First-principles data

formula; case; functional; remark; result
decomposition of surface-bound MoHO2Br to surface-bound MoO2Br and hydrogen adatom on Mo(110); -; r²SCAN+rVV10//rev-vdW-DF2; this method puts whole depositions too far uphill; ΔE_rxn (species adsorbed separately) -0.18 eV
clean Ru(0001) surface; reaction SiH4 → SiH3* + H*, A = 1.01 nm² per cell; r²SCAN+rVV10; "not checked against measurements; other bonds change too"; reaction energy to the adsorbed products, relative to the separated reactants -3.45 eV